First-principles data

monoclinic CuBiCl4 (C2/m, no. 12) | DFT (LDA) | electron effective mass: 0.60 electron masses
monoclinic TaWS4 (P2/m, no. 10) | PBE+D3(BJ) | density of states within about 0.2 eV of the Fermi level: 0.494 states/eV per atom